Simulation summary

Crystal, Case, Theory, Remark, Energy change on moving the defect from bulk CoSi2 to the boundary (negative if energetically favourable) [eV]
diffusion of the interstitial C along the Σ11 (113)[1-10] symmetric tilt grain boundary in fluorite CoSi2, -, RPBE, "not checked against measurements; the defect's lowest form includes an antisite, and might come apart; some host atoms leave their sites in the lowest form", -0.93
diffusion of the Co self-interstitial along the coincidence interface of Si-terminated CoSi2(111) with bcc Ta(110), "matched at 5:8 surface cells, rotated by 24.7°, Ta strained by 0.5% and -1.5%", r2SCAN, this method missed its lab check; an idealized interface, 0.22
diffusion of the interstitial H along the coincidence interface of Si-terminated CoSi2(111) with N-terminated WC-type TaN(0001), "matched at 7:12 surface cells, rotated by 10.9°, TaN strained by -2.2% and -2.2%", r2SCAN, this method missed its lab check; an idealized interface; a lower structure may exist; the clean interface may be only metastable, -0.91
diffusion of the Si vacancy along the coincidence interface of Si-terminated CoSi2(111) with N-terminated wurtzite AlN(000-1), "matched at 9:13 surface cells, rotated by 13.9°, AlN strained by 0.7% and 0.7%", PBEsol, the same calculation in r2SCAN missed its lab check; an idealized interface, -1.76